Relaxed structures from a DFT study of interstitial Pd in Zn2SnO4 (P4122)

They can include metastable forms and reference structures, such as a clean host or a free molecule. Learned potentials proposed many of the starting structures, and made any amorphous part.

A periodic cell (O160PdSn40Zn80), relaxed in r2SCAN:
281
Lattice="6.133 12.266 -8.6148 6.133 12.266 8.6148 12.266 -6.133 -8.6148" pbc="T T T"
Zn 17.031 6.132 -15.067
O 18.348 7.695 -15.125
O 16.83 3.21 -12.999
O 16.837 6.075 -12.972
O 16.826 9.347 -12.997
Sn 15.339 4.703 -12.918
O 13.834 6.074 -12.871
Zn 18.384 10.864 -12.914
O 13.845 9.348 -12.84
O 19.985 9.315 -12.833
Zn 16.85 7.696 -11.852
O 15.195 4.554 -10.853
O 15.191 10.7 -10.85
Zn 13.641 -0.007 -10.767
Sn 13.701 3.056 -10.788
O 12.332 4.564 -10.815
Zn 13.641 6.149 -10.793
Sn 13.695 9.211 -10.771
Sn 19.832 9.199 -10.766
O 12.324 10.71 -10.822
O 18.464 10.705 -10.816
Zn 19.785 12.27 -10.76
O 12.322 1.561 -10.722
O 15.199 1.567 -10.708
O 12.326 7.711 -10.726
O 15.203 7.738 -10.704
O 18.461 7.701 -10.718
O 18.462 13.846 -10.712
O 21.354 13.804 -10.619
Zn 10.715 4.563 -9.666
Zn 16.847 4.582 -9.7
Zn 10.703 10.716 -9.699
Zn 16.84 10.723 -9.701
O 13.838 0.063 -8.67
O 13.877 2.914 -8.731
O 13.857 6.241 -8.721
O 7.7 9.071 -8.709
O 13.844 9.071 -8.703
O 7.706 12.325 -8.667
O 13.832 12.328 -8.665
O 19.957 12.321 -8.651
O 19.99 15.189 -8.667
Zn 12.276 -4.761 -8.611
O 10.663 0.03 -8.592
Zn 12.235 1.362 -8.646
Sn 15.355 1.427 -8.642
O 10.621 2.878 -8.576
O 10.673 6.234 -8.629
O 16.843 6.212 -8.592
Zn 12.258 7.508 -8.624
Zn 18.411 7.515 -8.62
Sn 9.183 7.588 -8.639
Sn 15.357 7.602 -8.638
O 10.701 12.325 -8.56
O 16.833 12.33 -8.558
Zn 12.266 13.641 -8.613
Zn 18.399 13.641 -8.611
Sn 15.332 13.7 -8.608
Sn 21.473 13.678 -8.576
O 10.685 9.073 -8.537
O 16.837 9.084 -8.534
O 16.823 15.193 -8.519
Zn 13.966 4.613 -7.705
Zn 13.821 -1.564 -7.55
Zn 7.657 4.576 -7.567
Zn 7.691 10.707 -7.544
Zn 13.821 10.71 -7.542
Zn 19.948 10.698 -7.539
Zn 19.963 16.834 -7.506
O 12.022 4.61 -6.933
O 12.134 1.486 -6.588
O 9.269 1.55 -6.573
O 15.508 1.563 -6.574
O 9.332 7.715 -6.562
O 15.476 7.726 -6.566
O 9.349 -4.546 -6.518
Zn 10.836 -0.042 -6.493
Sn 10.735 3.034 -6.495
Zn 10.825 6.138 -6.504
Zn 17.078 6.131 -6.484
O 6.08 7.7 -6.511
O 12.198 7.683 -6.509
O 18.347 7.71 -6.521
Sn 4.713 9.199 -6.451
Sn 10.833 9.199 -6.47
Sn 16.966 9.207 -6.46
Zn 10.89 12.265 -6.464
Zn 17.022 12.267 -6.459
O 9.345 13.842 -6.547
O 12.207 13.833 -6.519
O 15.472 13.845 -6.539
O 18.338 13.834 -6.51
O 21.612 13.844 -6.518
Sn 10.836 15.334 -6.468
Zn 17.023 18.402 -6.45
Sn 10.849 -3.067 -6.446
O 9.335 -1.586 -6.377
O 12.215 -1.571 -6.405
O 9.288 4.57 -6.39
O 15.613 4.621 -6.422
O 6.083 10.701 -6.402
O 9.337 10.685 -6.381
O 12.206 10.696 -6.411
O 15.468 10.694 -6.378
O 18.338 10.704 -6.401
Sn 16.964 15.331 -6.449
O 12.205 16.837 -6.407
O 15.473 16.824 -6.37
O 18.337 16.834 -6.398
O 21.616 16.822 -6.369
Zn 13.839 1.321 -5.507
Pd 13.147 3.741 -5.504
Zn 7.66 1.564 -5.372
Zn 7.696 7.685 -5.388
Zn 13.843 7.73 -5.413
Zn 7.702 13.817 -5.391
Zn 13.823 13.827 -5.388
Zn 19.955 13.819 -5.383
Zn 19.957 19.965 -5.375
O 10.699 -0.061 -4.364
O 4.541 3.205 -4.389
O 10.545 3.165 -4.418
O 16.918 3.244 -4.403
O 4.559 6.07 -4.358
O 16.876 6.097 -4.356
O 10.582 6.168 -4.371
O 16.817 9.344 -4.391
O 10.69 9.354 -4.398
O 10.696 12.208 -4.367
O 16.828 12.211 -4.359
O 10.7 15.463 -4.396
O 16.821 15.473 -4.383
O 10.681 18.345 -4.36
O 16.831 18.342 -4.355
Zn 6.135 -1.372 -4.306
Sn 9.196 -1.424 -4.304
Zn 6.111 4.75 -4.291
Sn 9.15 4.684 -4.324
Sn 15.387 4.729 -4.303
Sn 9.195 10.837 -4.314
Sn 15.329 10.841 -4.31
Zn 6.137 10.89 -4.305
Zn 12.263 10.893 -4.314
Zn 18.391 10.891 -4.303
O 7.699 12.207 -4.253
O 13.824 12.209 -4.262
O 19.956 12.207 -4.252
Sn 9.212 16.935 -4.299
Zn 12.26 17.037 -4.31
Sn 15.331 16.967 -4.298
Zn 18.393 17.026 -4.297
O 13.832 18.342 -4.254
O 7.696 -0.053 -4.247
O 13.823 -0.125 -4.244
O 7.651 3.207 -4.212
O 7.674 6.075 -4.248
O 7.718 9.332 -4.223
O 19.969 9.335 -4.225
O 13.838 9.351 -4.225
O 13.837 15.476 -4.233
O 19.979 15.475 -4.234
O 14.259 2.881 -4.076
O 13.945 6.215 -4.138
Zn 12.178 5.252 -3.94
Zn 4.581 1.563 -3.233
Zn 10.71 1.565 -3.242
Zn 4.585 7.693 -3.238
Zn 16.855 7.704 -3.231
Zn 10.683 7.786 -3.181
Zn 10.704 13.821 -3.236
Zn 16.828 13.825 -3.226
Zn 10.68 19.984 -3.245
Zn 16.838 19.963 -3.231
Zn 7.512 0.007 -2.151
O 2.922 4.555 -2.239
O 6.194 4.569 -2.193
O 9.065 4.559 -2.241
O 15.219 4.569 -2.216
Sn 7.563 9.204 -2.152
Sn 13.702 9.192 -2.156
Sn 19.835 9.196 -2.155
O 6.197 10.705 -2.211
O 9.065 10.685 -2.242
O 12.316 10.681 -2.215
O 15.184 10.685 -2.243
O 18.458 10.694 -2.208
Zn 7.515 12.27 -2.156
Zn 13.62 12.259 -2.169
Sn 13.688 15.332 -2.164
O 9.062 16.814 -2.231
O 12.317 16.836 -2.215
O 15.188 16.816 -2.233
Zn 13.635 18.402 -2.157
Sn 13.688 21.469 -2.169
O 2.933 1.579 -2.07
O 6.189 1.568 -2.091
O 9.062 1.582 -2.062
Sn 13.739 3.049 -2.115
Sn 7.564 3.066 -2.142
O 12.37 4.578 -2.109
Zn 7.51 6.132 -2.15
O 6.197 7.7 -2.1
O 9.056 7.717 -2.056
O 12.34 7.667 -2.103
O 18.464 7.699 -2.091
O 9.062 13.843 -2.073
O 12.313 13.831 -2.108
O 15.163 13.826 -2.099
O 12.311 19.972 -2.109
O 15.18 19.99 -2.09
Zn 13.803 6.143 -2.041
O 15.232 7.741 -2.03
Zn 4.569 4.572 -1.086
Zn 16.873 4.573 -1.052
Zn 10.706 10.714 -1.079
Zn 16.833 10.691 -1.096
Zn 10.707 16.848 -1.077
Zn 10.683 4.568 -1.036
O 1.582 2.926 -0.084
O 7.715 2.932 -0.074
O 7.711 6.189 -0.052
O 7.719 9.061 -0.084
O 13.838 9.058 -0.08
O 7.708 12.328 -0.064
O 13.794 12.305 -0.073
O 7.708 15.191 -0.082
O 13.812 15.185 -0.097
O 13.818 18.47 -0.065
Sn 3.071 1.433 -0.002
O 4.58 6.184 0.042
O 13.858 6.206 0.001
Zn 6.143 7.499 -0.004
Zn 12.271 7.507 0.006
Sn 9.201 7.572 0.013
Sn 15.351 7.594 0.037
Sn 9.203 13.703 -0.004
Zn 12.251 13.654 -0.005
Sn 15.295 13.668 -0.033
Zn 12.254 19.78 -0.009
O 4.555 2.929 0.081
O 10.703 6.197 0.063
O 16.837 6.198 0.071
O 4.576 9.059 0.069
O 10.696 9.061 0.084
O 16.836 9.068 0.102
O 10.697 12.325 0.051
O 10.681 15.199 0.083
O 10.708 18.443 0.082
O 10.692 21.324 0.1
Zn 7.692 4.578 1.085
Zn 7.737 10.713 1.062
Zn 13.816 10.704 1.071
O 6.096 7.686 2.091
O 9.349 7.715 2.078
O 12.213 7.698 2.105
Sn 4.754 9.206 2.142
O 9.335 13.843 2.066
O 12.191 13.834 2.098
O 3.202 4.55 2.239
Zn 4.756 6.135 2.153
Sn 10.845 9.201 2.157
O 6.138 10.702 2.187
O 9.362 10.694 2.238
O 12.214 10.702 2.211
Zn 10.891 12.267 2.152
Sn 10.822 15.335 2.154
O 9.327 16.819 2.239
O 12.199 16.828 2.212
Zn 10.901 18.399 2.169
Zn 7.703 7.692 3.232
Zn 7.697 13.823 3.225
O 10.7 9.342 4.225
Sn 9.213 10.836 4.31
Zn 6.164 10.895 4.286
O 10.708 12.213 4.255
Sn 9.187 16.965 4.304
O 7.732 9.342 4.382
O 7.717 12.214 4.362
O 6.2 10.713 6.411
O 9.059 10.693 6.376
Zn 7.521 12.27 6.46

A periodic cell (O160PdSn40Zn80, charge +1, atomic moments summing to 1 μB), relaxed in r2SCAN:
281
Lattice="6.133 12.266 -8.6148 6.133 12.266 8.6148 12.266 -6.133 -8.6148" pbc="T T T"
Zn 17.021 6.128 -15.081
O 18.339 7.693 -15.133
O 16.818 3.255 -13.011
O 16.824 6.084 -12.983
O 16.825 9.337 -13.01
Sn 15.314 4.721 -12.929
O 13.818 6.083 -12.868
O 19.976 9.339 -12.852
Zn 18.399 10.887 -12.929
O 13.845 9.335 -12.841
Zn 16.841 7.698 -11.854
O 15.19 4.546 -10.853
O 15.196 10.688 -10.855
Zn 13.588 0.001 -10.76
O 12.309 4.591 -10.823
Zn 13.646 6.142 -10.77
Sn 13.701 9.2 -10.772
Sn 19.826 9.193 -10.785
O 12.331 10.706 -10.827
O 18.455 10.694 -10.828
Zn 19.771 12.257 -10.774
O 12.294 1.581 -10.699
Sn 13.659 3.088 -10.747
O 12.326 7.703 -10.718
O 15.195 7.71 -10.691
O 18.455 7.692 -10.722
O 18.469 13.828 -10.711
O 21.333 13.842 -10.701
O 15.119 1.585 -10.637
Zn 10.695 4.576 -9.695
Zn 16.835 4.582 -9.69
Zn 10.708 10.711 -9.704
Zn 16.841 10.704 -9.697
O 13.815 0.053 -8.663
O 13.824 2.933 -8.679
O 13.842 6.19 -8.675
O 7.724 9.046 -8.695
O 13.851 9.062 -8.705
O 7.701 12.321 -8.667
O 13.839 12.325 -8.671
O 19.975 12.321 -8.679
O 19.978 15.195 -8.711
Zn 12.264 -4.763 -8.612
O 10.689 0.055 -8.562
Zn 12.251 1.377 -8.608
Sn 15.305 1.429 -8.583
O 10.716 6.186 -8.563
O 16.834 6.189 -8.564
Zn 12.28 7.507 -8.623
Zn 18.395 7.51 -8.621
Sn 9.228 7.562 -8.649
Sn 15.338 7.566 -8.622
O 10.71 9.069 -8.555
O 10.707 12.329 -8.571
Zn 12.273 13.638 -8.614
Zn 18.411 13.636 -8.605
Sn 15.357 13.672 -8.584
Sn 21.465 13.711 -8.642
O 10.674 2.93 -8.533
O 16.823 9.059 -8.536
O 16.853 12.306 -8.544
O 16.833 15.183 -8.518
Zn 7.69 10.707 -7.55
Zn 19.914 10.698 -7.569
Zn 13.816 -1.566 -7.541
Zn 7.682 4.572 -7.529
Zn 13.836 4.582 -7.535
Zn 13.835 10.703 -7.548
Zn 19.951 16.835 -7.548
O 9.341 1.572 -6.552
O 9.412 7.722 -6.595
O 15.475 7.704 -6.551
O 21.585 13.863 -6.582
O 9.338 -4.562 -6.547
Sn 10.831 -3.073 -6.464
Zn 10.886 -0.01 -6.467
O 12.202 1.56 -6.515
O 15.475 1.574 -6.53
Sn 10.837 3.064 -6.468
Zn 10.935 6.142 -6.462
Zn 17.022 6.13 -6.464
O 6.081 7.688 -6.509
O 12.235 7.716 -6.531
O 18.333 7.695 -6.523
Sn 4.683 9.2 -6.471
Sn 10.873 9.225 -6.487
Sn 16.957 9.194 -6.464
Zn 10.899 12.279 -6.465
O 9.348 13.844 -6.545
O 12.215 13.842 -6.523
O 15.484 13.835 -6.524
O 18.352 13.826 -6.506
Sn 10.837 15.338 -6.47
Zn 17.027 18.395 -6.455
O 9.335 -1.583 -6.38
O 12.204 -1.573 -6.41
O 9.332 4.547 -6.363
O 12.215 4.559 -6.42
O 15.482 4.553 -6.376
O 6.074 10.683 -6.415
O 9.34 10.682 -6.384
O 12.224 10.726 -6.411
O 15.467 10.684 -6.377
O 18.335 10.686 -6.403
Zn 17.037 12.261 -6.435
Sn 16.978 15.325 -6.447
O 12.208 16.839 -6.412
O 15.481 16.815 -6.37
O 18.345 16.829 -6.402
O 21.597 16.824 -6.383
Zn 7.839 7.926 -5.516
Zn 7.706 1.492 -5.428
Zn 13.818 1.554 -5.385
Zn 13.837 7.686 -5.389
Zn 7.693 13.827 -5.396
Zn 13.825 13.821 -5.382
Zn 19.966 13.809 -5.357
Zn 19.961 19.959 -5.394
O 10.698 -0.064 -4.367
O 4.445 3.143 -4.406
O 10.72 3.189 -4.393
O 16.836 3.202 -4.395
O 10.811 6.06 -4.369
O 16.852 6.071 -4.361
O 4.136 6.343 -4.412
O 10.681 9.339 -4.41
O 16.805 9.33 -4.39
O 10.712 12.22 -4.37
O 16.805 12.202 -4.35
O 10.69 15.477 -4.4
O 16.822 15.471 -4.38
O 10.7 18.337 -4.364
O 16.828 18.337 -4.361
Zn 6.138 -1.386 -4.307
Sn 9.204 -1.443 -4.31
O 7.703 -0.067 -4.25
O 13.829 -0.061 -4.257
Zn 6.13 4.108 -4.297
Sn 9.291 4.711 -4.298
Zn 12.325 4.736 -4.324
Sn 15.356 4.698 -4.302
O 13.866 6.076 -4.255
Pd 6.136 6.469 -4.312
Sn 15.311 10.827 -4.31
Zn 6.127 10.912 -4.313
Sn 9.214 10.86 -4.309
Zn 12.263 10.888 -4.303
Zn 18.341 10.855 -4.281
O 7.7 12.219 -4.259
Sn 9.196 16.966 -4.316
Zn 12.264 17.021 -4.308
Sn 15.331 16.961 -4.302
Zn 18.393 17.026 -4.307
O 13.829 18.334 -4.254
O 7.819 3.149 -4.202
O 13.858 3.204 -4.23
O 8.135 6.357 -4.2
O 13.83 9.333 -4.224
O 19.941 9.314 -4.216
O 7.71 9.395 -4.222
O 13.821 12.208 -4.25
O 19.853 12.185 -4.238
O 13.84 15.469 -4.221
O 19.982 15.467 -4.208
Zn 4.553 1.482 -3.182
Zn 10.733 1.542 -3.234
Zn 10.708 7.686 -3.249
Zn 16.838 7.683 -3.226
Zn 10.713 13.837 -3.241
Zn 16.824 13.819 -3.228
Zn 10.717 19.958 -3.242
Zn 16.851 19.957 -3.241
Zn 4.429 7.914 -3.101
Zn 7.523 -0.009 -2.15
Sn 13.705 3.065 -2.162
O 2.925 4.542 -2.247
O 6.236 4.526 -2.231
O 9.096 4.547 -2.228
O 15.203 4.549 -2.237
O 12.336 4.562 -2.207
Zn 13.643 6.134 -2.16
Sn 13.693 9.192 -2.152
O 6.186 10.678 -2.209
O 9.064 10.696 -2.239
O 12.32 10.696 -2.208
O 15.179 10.684 -2.237
O 18.442 10.682 -2.183
Zn 7.494 12.257 -2.166
Zn 13.635 12.261 -2.151
Sn 13.69 15.329 -2.151
O 9.054 16.817 -2.246
O 12.321 16.832 -2.205
O 15.182 16.821 -2.231
Zn 13.64 18.392 -2.153
Sn 13.699 21.458 -2.154
O 2.918 1.566 -2.061
O 6.217 1.581 -2.117
Sn 7.646 3.037 -2.096
Zn 7.622 6.093 -2.081
O 6.19 7.685 -2.106
O 12.319 7.695 -2.098
O 15.191 7.707 -2.07
O 18.454 7.687 -2.093
Sn 7.583 9.2 -2.149
Sn 19.82 9.19 -2.141
O 9.055 13.837 -2.092
O 12.317 13.831 -2.096
O 15.179 13.843 -2.068
O 12.327 19.956 -2.097
O 15.195 19.969 -2.087
O 9.101 1.556 -2.044
O 9.086 7.737 -2.032
Zn 4.574 4.577 -1.089
Zn 16.843 4.576 -1.081
Zn 10.709 10.703 -1.079
Zn 16.817 10.698 -1.069
Zn 10.695 16.84 -1.101
Zn 10.752 4.568 -1.048
O 1.582 2.92 -0.077
O 7.741 2.917 -0.051
O 13.829 6.187 -0.058
O 7.696 9.05 -0.078
O 13.84 9.054 -0.083
O 7.685 12.307 -0.072
O 7.706 15.181 -0.099
O 13.828 15.192 -0.074
Sn 3.067 1.429 0.007
O 4.559 6.195 0.036
O 7.71 6.187 -0.041
Zn 6.131 7.505 0.008
Zn 12.267 7.507 -0.001
Sn 9.209 7.58 0.025
Sn 15.33 7.559 -0.002
O 13.822 12.326 -0.046
Zn 12.261 13.638 -0.001
Sn 9.183 13.671 -0.032
Sn 15.326 13.697 -0.005
O 10.696 18.451 0.047
O 13.844 18.458 -0.037
Zn 12.275 19.767 -0.006
O 4.563 2.928 0.071
O 10.698 6.191 0.065
O 16.831 6.185 0.056
O 4.544 9.05 0.076
O 10.693 9.069 0.097
O 16.817 9.052 0.084
O 10.698 12.321 0.053
O 10.663 15.184 0.054
O 10.707 21.318 0.074
Zn 7.706 4.572 1.106
Zn 7.687 10.702 1.072
Zn 13.821 10.698 1.069
O 9.3 13.817 2.045
O 6.075 7.694 2.095
O 9.342 7.713 2.084
O 12.207 7.697 2.101
Sn 4.706 9.199 2.149
Zn 10.878 12.25 2.148
O 12.179 13.844 2.119
Sn 10.753 15.299 2.101
Zn 10.776 18.355 2.086
O 3.207 4.557 2.227
Zn 4.756 6.132 2.152
Sn 10.842 9.201 2.161
O 6.077 10.697 2.204
O 9.336 10.682 2.235
O 12.211 10.704 2.211
O 9.3 16.807 2.233
O 12.161 16.789 2.239
Zn 7.691 7.683 3.231
Zn 7.666 13.803 3.232
O 10.693 9.337 4.226
Sn 9.197 10.818 4.304
Zn 6.142 10.881 4.305
O 10.698 12.193 4.251
Sn 9.105 16.968 4.303
O 7.709 9.329 4.391
O 7.705 12.198 4.367
O 6.195 10.69 6.409
O 9.059 10.682 6.375
Zn 7.503 12.256 6.465

A periodic cell (O160PdSn40Zn80, charge +3, atomic moments summing to 1 μB), relaxed in r2SCAN:
281
Lattice="6.133 12.266 -8.6148 6.133 12.266 8.6148 12.266 -6.133 -8.6148" pbc="T T T"
Zn 17.013 6.133 -15.077
O 18.335 7.703 -15.136
O 16.814 3.201 -13.002
O 16.83 6.079 -12.98
O 16.818 9.352 -13.009
Sn 15.329 4.706 -12.924
O 13.83 6.08 -12.87
Zn 18.386 10.894 -12.922
O 13.843 9.339 -12.842
O 19.988 9.339 -12.841
Zn 16.844 7.698 -11.855
O 15.187 4.563 -10.855
O 15.198 10.692 -10.857
Sn 13.689 3.088 -10.765
O 12.318 4.584 -10.83
Zn 13.649 6.141 -10.77
Sn 13.705 9.19 -10.762
Sn 19.832 9.199 -10.773
O 12.337 10.712 -10.824
O 18.463 10.703 -10.83
Zn 19.775 12.271 -10.767
Zn 13.624 0.047 -10.749
O 12.312 1.588 -10.704
O 15.177 1.576 -10.673
O 12.324 7.705 -10.713
O 15.201 7.72 -10.686
O 18.461 7.703 -10.719
Zn 13.695 12.208 -10.739
O 18.455 13.837 -10.708
O 21.323 13.842 -10.688
Zn 10.711 4.588 -9.698
Zn 16.83 4.599 -9.703
Zn 10.701 10.716 -9.709
Zn 16.856 10.692 -9.694
O 13.844 0.063 -8.68
O 13.819 2.951 -8.694
O 13.837 6.204 -8.672
O 7.708 9.056 -8.699
O 13.853 9.067 -8.698
O 7.684 12.307 -8.707
O 13.828 12.32 -8.686
O 19.968 12.323 -8.675
O 19.967 15.189 -8.696
Zn 12.245 -4.752 -8.61
O 10.698 0.063 -8.566
Zn 12.258 1.389 -8.615
Sn 15.307 1.481 -8.597
O 10.7 6.197 -8.56
O 16.838 6.201 -8.558
Zn 12.269 7.511 -8.617
Zn 18.396 7.509 -8.619
Sn 9.205 7.572 -8.614
Sn 15.341 7.571 -8.613
O 10.699 12.336 -8.556
O 16.842 12.31 -8.556
Zn 18.41 13.635 -8.611
Sn 15.356 13.674 -8.591
Sn 21.462 13.705 -8.617
O 10.67 2.94 -8.536
O 16.797 2.979 -8.519
O 10.686 9.072 -8.537
O 16.834 9.065 -8.528
Zn 12.299 13.572 -8.494
O 16.804 15.19 -8.526
Zn 7.711 4.58 -7.577
Zn 19.931 10.707 -7.561
Zn 13.824 -1.554 -7.545
Zn 13.832 4.604 -7.529
Zn 7.679 10.687 -7.541
Zn 13.84 10.676 -7.521
Zn 19.959 16.841 -7.544
O 9.339 -4.547 -6.55
O 9.37 1.585 -6.557
Sn 10.828 -3.059 -6.465
Zn 10.905 0.001 -6.471
O 12.206 1.576 -6.521
O 15.448 1.616 -6.524
Sn 10.851 3.087 -6.475
Zn 10.906 6.15 -6.47
Zn 17.027 6.15 -6.456
O 6.074 7.701 -6.512
O 9.342 7.714 -6.542
O 12.214 7.712 -6.522
O 15.48 7.722 -6.542
O 18.357 7.705 -6.517
Sn 4.696 9.204 -6.459
Sn 10.837 9.205 -6.467
Sn 16.979 9.199 -6.458
O 9.329 13.841 -6.52
O 12.204 13.828 -6.458
O 15.464 13.844 -6.534
O 18.346 13.816 -6.512
O 21.604 13.834 -6.541
Zn 17.032 18.391 -6.461
O 9.329 -1.563 -6.378
O 12.21 -1.563 -6.407
O 9.328 4.554 -6.385
O 12.21 4.583 -6.401
O 15.464 4.587 -6.364
O 6.073 10.702 -6.408
O 9.336 10.697 -6.385
O 12.214 10.706 -6.412
O 15.483 10.694 -6.377
O 18.35 10.703 -6.396
Zn 10.882 12.24 -6.438
Zn 17.027 12.257 -6.449
Sn 10.816 15.303 -6.393
Sn 16.986 15.317 -6.448
O 15.498 16.811 -6.368
O 18.343 16.823 -6.407
O 21.601 16.821 -6.379
Zn 7.836 1.57 -5.397
Zn 13.807 1.582 -5.371
Zn 7.695 7.72 -5.404
Zn 13.831 7.691 -5.392
Zn 7.652 13.825 -5.363
Zn 19.961 13.852 -5.381
Zn 19.962 19.944 -5.401
Zn 13.841 13.817 -5.34
O 10.683 -0.048 -4.372
O 10.666 3.204 -4.396
O 16.81 3.219 -4.381
O 4.614 3.271 -4.403
Zn 6.162 4.818 -4.429
O 4.566 6.064 -4.365
O 10.704 6.089 -4.369
O 16.838 6.081 -4.356
O 10.69 9.35 -4.396
O 16.837 9.347 -4.383
O 10.696 12.21 -4.361
O 16.831 12.208 -4.353
O 10.732 15.516 -4.363
O 16.806 15.464 -4.388
O 10.706 18.337 -4.357
O 16.822 18.332 -4.364
Zn 6.148 -1.528 -4.341
Sn 9.192 -1.426 -4.315
O 13.82 -0.048 -4.255
Sn 9.221 4.724 -4.331
Sn 15.328 4.717 -4.296
Zn 12.275 4.765 -4.307
Sn 9.195 10.835 -4.311
Sn 15.335 10.827 -4.306
Zn 6.123 10.897 -4.311
Zn 12.267 10.883 -4.303
Zn 18.386 10.898 -4.305
O 7.695 12.208 -4.25
Sn 9.177 16.982 -4.31
Sn 15.33 16.964 -4.299
Zn 18.399 17.032 -4.307
O 13.802 18.313 -4.283
O 7.664 -0.028 -4.216
O 7.7 3.237 -4.21
O 13.832 3.222 -4.217
O 7.69 6.075 -4.241
O 13.83 6.088 -4.246
O 7.71 9.34 -4.232
O 13.847 9.34 -4.225
O 19.976 9.347 -4.232
O 13.835 12.197 -4.248
O 19.955 12.233 -4.21
O 13.806 15.5 -4.238
O 19.969 15.479 -4.22
Zn 12.242 17.035 -4.211
Zn 5.417 1.41 -4.081
Zn 10.744 1.555 -3.247
Zn 4.56 7.69 -3.217
Zn 10.723 7.708 -3.241
Zn 16.831 7.692 -3.24
Zn 10.703 13.813 -3.228
Zn 16.843 13.826 -3.232
Zn 16.838 19.931 -3.217
Zn 10.704 19.985 -3.223
O 3.025 4.425 -2.275
O 6.121 1.694 -2.23
Pd 4.54 3.066 -2.153
Sn 7.697 3.068 -2.152
Sn 13.701 3.071 -2.151
O 9.063 4.597 -2.239
O 12.321 4.566 -2.214
O 15.187 4.562 -2.229
Zn 13.643 6.136 -2.152
Zn 7.554 6.193 -2.194
Sn 7.562 9.209 -2.169
Sn 13.702 9.194 -2.158
Sn 19.783 9.2 -2.154
O 6.186 10.698 -2.212
O 9.06 10.687 -2.238
O 12.331 10.701 -2.203
O 15.194 10.694 -2.232
O 18.48 10.732 -2.193
Zn 7.5 12.264 -2.161
Zn 13.66 12.254 -2.158
Sn 13.706 15.332 -2.153
O 9.065 16.822 -2.243
O 12.337 16.836 -2.168
O 15.185 16.821 -2.233
O 9.063 1.538 -2.068
O 6.119 4.438 -2.075
O 6.196 7.688 -2.105
O 9.057 7.709 -2.082
O 12.321 7.7 -2.098
O 15.2 7.714 -2.072
O 18.476 7.675 -2.11
O 9.068 13.845 -2.073
O 12.338 13.828 -2.141
O 15.188 13.845 -2.075
Zn 13.658 18.408 -2.145
O 12.322 19.953 -2.103
O 15.185 19.97 -2.072
Sn 13.69 21.457 -2.15
O 3.025 1.709 -2.029
Zn 10.748 4.573 -1.061
Zn 16.829 4.573 -1.073
Zn 10.71 10.68 -1.091
Zn 16.83 10.714 -1.077
Zn 10.699 16.856 -1.088
Zn 5.408 4.727 -0.227
O 1.575 2.92 -0.075
O 7.702 2.894 -0.095
O 7.655 6.155 -0.102
O 13.827 6.191 -0.057
O 7.704 9.051 -0.094
O 13.846 9.056 -0.091
O 7.698 12.315 -0.061
Zn 12.247 13.632 -0.098
O 7.729 15.196 -0.089
O 13.807 15.163 -0.069
O 13.835 18.468 -0.054
Sn 9.188 7.546 -0.013
Zn 12.264 7.505 -0.006
Sn 15.33 7.564 -0.003
Zn 6.141 7.659 0.029
O 10.713 12.327 0.046
O 13.806 12.349 -0.024
Sn 9.185 13.685 -0.007
Sn 15.333 13.699 -0.009
Zn 12.263 19.778 -0.003
Sn 3.024 1.397 0.053
O 4.615 2.861 0.096
O 10.683 6.178 0.055
O 16.832 6.194 0.052
O 10.669 9.041 0.07
O 16.826 9.065 0.076
O 10.736 15.152 0.052
O 10.692 18.456 0.052
O 10.688 21.321 0.086
O 4.597 6.353 0.155
Zn 7.826 4.566 1.091
Zn 7.673 10.702 1.072
Zn 13.822 10.691 1.06
O 5.999 4.57 1.875
O 6.075 7.75 2.128
O 9.315 7.675 2.051
O 12.203 7.681 2.091
Sn 10.81 9.161 2.139
Zn 10.875 12.181 2.072
O 9.353 13.858 2.06
Sn 10.82 15.361 2.084
Zn 10.883 18.427 2.129
O 3.213 4.537 2.241
Zn 4.74 6.222 2.236
Sn 4.682 9.238 2.167
O 9.314 10.649 2.221
O 12.206 10.647 2.173
O 6.075 10.72 2.218
O 9.332 16.821 2.215
O 12.203 16.839 2.151
O 12.138 13.832 2.434
Zn 7.69 7.693 3.237
Zn 7.701 13.816 3.23
O 10.663 9.285 4.211
O 10.74 12.048 4.152
Sn 9.181 10.794 4.298
Zn 6.126 10.895 4.309
Sn 9.158 17.003 4.257
O 7.694 9.328 4.397
O 7.721 12.211 4.383
O 6.178 10.685 6.406
O 9.049 10.695 6.373
Zn 7.483 12.227 6.452
